r2SCAN+rVV10 run on C18H28N4O2S2Si in No. 2 finished: field gradient Vzz (Si) = 1.65 ×10²¹ V/m², field gradient's asymmetry (Si) = 0.57, field gradient Vzz (O) = 13.2 ×10²¹ V/m², field gradient's asymmetry (O) = 0.46, quadrupole coupling size (O) = 8.16 MHz, highest NQR line (O) = 2.36 MHz
r2SCAN+U run on La2MgO6W in No. 2 finished: energy above hull = 40 meV/atom, density = 7.61 g/cm³
r2SCAN+rVV10 run on C20H14CdN16S2 in P-1 finished: electrons per atom (filled shells, Cd 4d) = 10, band centre from the valence band top (filled shells, Cd 4d) = -6.51 eV, electrons per atom (filled shells, C 2p) = 2.5, band centre from the valence band top (filled shells, C 2p) = -5.42 eV, electrons per atom (filled shells, N 2p) = 3.4, band centre from the valence band top (filled shells, N 2p) = -4.41 eV
r2SCAN+rVV10 run on AuSbSe in No. 15 finished: elastic constant (C46) = -0.8 GPa